With r2SCAN + T-matrix and Boltzmann transport, we obtain for Na at an interstitial site in cubic diamond (C) (q = +1, without phonon-carrier scattering) (remark: this method missed its lab check on dopants that give free carriers) a kL (300 K, defect conc. 1e17 cm⁻³) of 2320 W m⁻¹ K⁻¹, a κL at 300 K with 1 × 10¹⁸ defects/cm³ of 2150 W m⁻¹ K⁻¹, a κ_lat(300 K) at a defect concentration of 1×10¹⁹ cm⁻³ of 1400 W m⁻¹ K⁻¹, a lattice thermal conductivity at 300 K for a defect concentration of 1 × 10²⁰ cm⁻³ of 582 W m⁻¹ K⁻¹ and a lattice thermal conductivity (LTC) with 1 × 10^21 defects/cm^3 at T = 300 K of 226 W m⁻¹ K⁻¹.